Simulation summary

Q: What does r2SCAN+rVV10 give for C20H16F8I4O4 (P-1)?
A: The average Bader volume per C atom is 8.1 Å3, the average Bader volume per H atom is 6.7 Å3, the average Bader volume per O atom is 12.7 Å3, the average Bader volume per I atom is 43.4 Å3 and the average Bader volume per F atom is 16.0 Å3.

Task: estimate the r²SCAN result for Bi25GaO39 (P1).
Answer: compression modulus 49 GPa